DFT results

r2SCAN+rVV10 gives the reaction [C6H6N]* + Ru(EtCp)2 → EtCp* + [C6H6N]Ru(EtCp) (Ru(EtCp)2 = bis(ethylcyclopentadienyl)ruthenium) at a full inhibitor layer of aniline (bound by aniline → C6H6N* + ½ H2; 4.5 per nm²) on bare TiN(100) (1.78 nm² cell) (remark: not checked against measurements; from a constrained structure, not a true saddle) a transition-state energy (relative to the separated reactants) of 6.27 eV and an activation barrier (from the adsorbed state) of 6.86 eV.
r2SCAN+rVV10 gives the reaction [C4H7O2]* + Mo(CO)6 → [C4H7O2]Mo(CO)5* + CO at a full inhibitor layer of butanoic acid (bound by nPrCOOH + OH* → C4H7O2* + H2O; 3.4 per nm²), less one molecule per cell, on amorphous SiO$_{2}$ surface bearing 4.1 OH groups per nm² (1.45 nm² supercell) (remark: not checked against measurements; a higher saddle may lie on the way; an unconfirmed saddle; one patch of a glass that a learned potential made; the slab has a lower form) a transition-state energy (relative to the separated reactants) of 0.56 eV and an activation barrier (from the adsorbed state) of 1.27 eV.
optB88-vdW//r2SCAN+rVV10 predicts that the reaction MoCl5 → MoCl4* + Cl* at a full inhibitor layer of acetylacetone (enol) (bound by Hacac → C5H7O2* + ½ H2; 2.5 per nm²) on clean Ru(0001) surface (1.57 nm² supercell) (remark: not checked against measurements; from a constrained structure, not a true saddle; its electronic state is in doubt; the inhibitors move aside, over an unknown barrier; the top may be a constrained point on the way into the layer) has a transition-state energy (relative to the separated reactants) of -1.05 eV and a shift of the transition-state energy by the inhibitor (inhibited less uninhibited surface, each at its best site) of 3.90 eV.
ωB97M-V//r2SCAN+rVV10 predicts that the reaction O-H* + Hf(OtBu)4 → O-Hf(OtBu)3* + tBuOH (Hf(OtBu)4 = tetrakis(tert-butoxo)hafnium) at a full inhibitor layer of acetylacetone (enol) (bound by Hacac + OH* → C5H7O2* + H2O; 3.3 per nm²) on amorphous HfO2 with 6.7 OH per nm² (1.19 nm² cell) (remark: not checked against measurements; from a constrained structure, not a true saddle; one patch of a glass that a learned potential made) has a transition-state energy (relative to the separated reactants) of 3.05 eV and a shift of the transition-state energy by the inhibitor (inhibited less uninhibited surface, each at its best site) of 5.18 eV.
HSE06-D3(BJ)//r2SCAN+rVV10 predicts that the reaction Mo(CO)6 → MoC6O6(NH2)* (in which the surface's Si-N bond parts, with what it took from the surface in brackets) at a full inhibitor layer of acetylacetone (enol) (bound by Hacac + NH2* → C5H7O2* + NH3; 3.4 per nm²), less one molecule per cell, on non-crystalline Si$_{3}$N$_{4}$ with 4.3 surface NH$_{2}$ and 4.3 surface NH per square nanometer (1.16 nm² supercell) (remark: not checked against measurements; an unconfirmed saddle; its edge-sharing tetrahedra may be unusually reactive; one patch of a glass that a learned potential made; the slab has a lower form) has a transition-state energy (relative to the separated reactants) of 1.12 eV, an activation barrier (from the adsorbed state) of 1.74 eV and a shift of the transition-state energy by the inhibitor (inhibited less uninhibited surface, each at its best site) of 0.24 eV.
ωB97M-V//r2SCAN+rVV10 predicts that the reaction Mo(CO)6 → Mo(CO)5* + CO at a full inhibitor layer of 1-octanethiol (bound by OctSH + OH* → C8H17S* + H2O; 4.5 per nm²), less one molecule per cell, on amorphous Al$_{2}$O$_{3}$ surface bearing 7.2 OH groups per nm² (1.11 nm² supercell) (remark: not checked against measurements; from a constrained structure, not a true saddle; one patch of a glass that a learned potential made; the slab has a lower form) has a transition-state energy (relative to the separated reactants) of 3.99 eV and an activation barrier (from the adsorbed state) of 4.46 eV.
optB88-vdW//r2SCAN+rVV10 predicts that the reaction Ru(C6H6)(chd) → C12H13Ru* + H* (by C-H scission; Ru(C6H6)(chd) = (benzene)(1,3-cyclohexadiene)ruthenium) on clean Mo(110) surface (1.12 nm² supercell) (remark: r2SCAN+rVV10 missed its lab check on barriers) has a transition-state energy (relative to the separated reactants) of -2.87 eV.
optB88-vdW//r2SCAN+rVV10 gives the reaction HfI4 → HfI3* + I* at a full inhibitor layer of trimethoxy(propyl)silane (bound by Si(nPr)(OMe)3 → SiC5H13O2* + CH2O* + ½ H2; 2.0 per nm²) on clean W(110) surface (1.48 nm² supercell) (remark: not checked against measurements; from a constrained structure, not a true saddle; the inhibitors move aside, over an unknown barrier) a transition-state energy (relative to the separated reactants) of -0.36 eV, an activation barrier (from the adsorbed state) of 0.56 eV and a shift of the transition-state energy by the inhibitor (inhibited less uninhibited surface, each at its best site) of 4.11 eV.